First-principles data

| Crystal | Space group | Functional | Remark | Energy of mixing ΔE_mix (reference states: BaS₆ and SrS₆, both in space group C2/c) [meV per atom] |
|---|---|---|---|---|
| BaSrS12 | C2 | TPSSh | doubtful: it includes the strain energy of another functional's geometry | -0.541 |